Computed values

Crystal & Case & Functional & Remark & IS energy referenced to the separated reactants, neutral site and gas-phase H$_2$ [eV] & Energy of the transition state with respect to the neutral site plus free H$_2$ [eV] & E$_{FS}$ relative to neutral site + H$_2$(g) [eV] \\
\hline
oxygen vacancy near the a-SiO$_2$/a-InGaZnO$_4$ interface (model 2) & 3.4 Å into the amorphous InGaZnO4 from interface 2, total charge 0, reaction: the O vacancy + H2 → 2 H on its cations & HISS & one path at one site in one model; not checked against measurements & 0.59 & 1.12 & 0.20 \\